Task: estimate the r2SCAN+rVV10 result for the band of the bend of CH bonded to C and Si (the lower in wavenumber of 2 such; one mode per cell) at the reacting site after the step C2H2(g) → C2H2* (at the two atoms of one dimer (bare Si and bare Si)) on otherwise H-terminated Si(001)-2×1 (2.4 nm² per periodic cell) (remark: the product may have lower forms).
Answer: ν̃_harm 704 1/cm and vibrational wavenumber in the harmonic approximation with hydrogen exchanged for deuterium 554 1/cm

Q: What does DFT-PBEsol give for the band of the bend of OH bonded to Si (mixed with the Si-O stretch of OH bonded to Si; motion of the slab's own bonds; one mode per cell) at the reacting site after the step O-MoOCl3* + H2S → O-MoOCl2(SH)* + HCl (earlier: MoOCl4 binds at O-H and loses Cl as HCl) on α-cristobalite SiO2(101) slab bearing 4.9 single silanols (≡Si-OH) per square nanometer of surface (1.6 nm² per periodic cell) (remark: such values missed their lab check in r2SCAN+rVV10; the product may have lower forms; less sure, as it couples to atoms that were held)?
A: The ν̃_harm is 845 1/cm.

Q: What does DFT-PBEsol give for the band of the O-H stretch of OH bonded to two Al (the lower in wavenumber of 2 such; one mode per cell) at the reacting site before the step O-H* + Si(nPr)Cl3 → O-Si(nPr)Cl2* + HCl on hydroxylated α-Al2O3(0001) surface with 15.3 bridging OH groups per nm² (1.4 nm² per periodic cell) (remark: such values missed their lab check in r2SCAN+rVV10)?
A: The ν̃_harm is 3674 1/cm.

Task: estimate the rev-vdW-DF2 result for the band of the twist of BH2 bonded to B and N (one mode per cell) at the reacting site after the step N-H* + B2H6 → N-B2H5* + H2 on (0001)-oriented β-Si3N4 with 6.0 NH2 and 6.0 NH surface species per nm² (1.5 nm² per periodic cell) (remark: such values missed their lab check in r2SCAN+rVV10; the product may have lower forms).
Answer: ν̃_harm 895 1/cm

Task: estimate the r2SCAN+rVV10 result for the band of the bend of OH bonded to two Hf (the higher in wavenumber of 2 such; 2 modes per cell) at the reacting site before the step O-H* + Si(nPr)Cl3 → O-Si(nPr)Cl2* + HCl on hydroxylated m-HfO2(-111) with 2.3 terminal and 2.3 bridging OH groups per nm² (1.3 nm² per periodic cell) (remark: such values missed their lab check in r2SCAN+rVV10).
Answer: harmonic freq. (intensity-weighted avg.) 1084 1/cm and vibrational wavenumber in the harmonic approximation with hydrogen exchanged for deuterium 786 1/cm